Calculated properties

Co4HfZrSi4 [C2/m], +1.5% biaxial strain in the (100) plane, other dimensions held; PBEsol; theoretical band gap: 0.00 eV
trigonal ordered Hf0.25Zr0.75Se2 [P-3m1], +0.8% biaxial strain in the (0001) plane; GFN1-xTB (tight binding) (remark: doubtful: it relaxed to a cell whose proportions differ from the given one's by over 8%); mean atomic volume: 25.0 Å3/atom
monoclinic Cu6Sn5 [C2/c], +1.5% biaxial strain in the (001) plane; LDA; density of states within about 0.4 eV of the Fermi energy: 0.324 states/eV per atom; energy relative to the unstrained structure: 4.277 meV per atom; mean in-plane stress σ∥ (positive = tensile): 2.645 GPa
hexagonal Co5Ni2SiGe3 [P-6m2], at 12 GPa; r²SCAN; density of states within about 0.4 eV of the Fermi energy: 0.611 states/eV per atom; spin polarization near EF: -25.79 %; highest spin magnetic moment among all atomic sites: 1.128 μ_B
AuCu3-type ScIn3; LAK; density of states within about 0.2 eV of the Fermi energy: 0.434 states/eV per atom
ordered W0.5Mo0.5S2, ultrathin sheet, -1.5% biaxial strain in its plane; PBEsol; directional harmonic mean hole mass ⟨1/mh*⟩⁻¹: 0.521 m_0; energy relative to the unstrained structure: 7.872 meV per atom; average in-plane stress σ2D (+ tensile, − compressive): -2.856 N/m
monoclinic ordered Al0.5In0.5N [Cm], +1.5% biaxial strain in the (001) plane, other dimensions held; vdW-DF2; average electron effective mass: 0.18 m_0
monoclinic Co3VPO8 [C2/m]; r²SCAN; highest spin magnetic moment among all atomic sites: 2.700 μ_B
wurtzite GaSb, +2% biaxial strain in the (10-10) plane; PBEsol+D3(BJ); mean atomic volume: 28.3 Å3/atom
tetragonal Mn3FeF8 [P-4]; r²SCAN; net spin moment: 0.00 μB per atom
tetragonal MnCoSn4 [I422], +1.5% biaxial strain in the (110) plane; PBE (remark: doubtful); lattice strain perpendicular to the (110) planes: -0.707 %
AlGaP2 [P-4m2], -1% biaxial strain in the (001) plane; PBEsol; mean atomic volume: 20.1 Å3/atom
MgZnHgTe3 [Imm2]; PET-OMat-S (machine-learned potential) (remark: without LO-TO splitting); highest Γ-point phonon frequency: 259 cm⁻¹
orthorhombic BaPbO3, +1% uniaxial strain along [100], other dimensions held; PBEsol (remark: doubtful: the gap is so narrow that the bands may be inverted); average electron effective mass: 0.60 m_0
PbAl2ZrO6 [R32], on the lattice of BaAl2ZrO6; PBEsol; average nearest-neighbour interatomic distance: 1.993 Å; ⟨dNN⟩ (Pb site, 12-fold coordination): 2.709 Å
monoclinic Fe2Co2Pd3Ni [P2/m], +1.6% biaxial strain in the (001) plane; PBE; net spin moment: 1.42 μB per atom
hexagonal Gd2FeNi3 [P63/mmc]; PBE+U; highest spin magnetic moment among all atomic sites: 7.040 μ_B
monoclinic PbCd3S2Se2 [Cm], +1% biaxial strain in the (100) plane; PBEsol; distance from Se to its farthest first-shell neighbor: 2.900 Å; lattice strain perpendicular to the (100) planes: -1.191 %
trigonal Ti2PtSe2Te4 [P3m1]; r²SCAN (remark: doubtful: it includes the strain energy of another functional's geometry); E_f: -0.81 eV atom⁻¹
triclinic Ni5CdO8 [P1]; PBE+U; E_f: -1.05 eV atom⁻¹
HfTiW2Si4 [Pm]; PBE (remark: doubtful: it includes the strain energy of another functional's geometry); E_f: -0.37 eV atom⁻¹
orthorhombic CoNi3Si8 [Cmmm]; RPBE; mean atomic volume: 13.5 Å3/atom
monoclinic InAl2AsSb2 [Cm]; PBEsol; mean atomic volume: 28.5 Å3/atom
trigonal BiVC2 [P3m1]; PBE+D3(BJ); mean atomic volume: 15.6 Å3/atom